First-principles data

Calculations on beta-tin Ge in I41/amd with GFN1-xTB (tight binding) yield a frequency of the lowest Γ-point optical mode (negative values denote imaginary frequencies) of 67.68 cm⁻¹.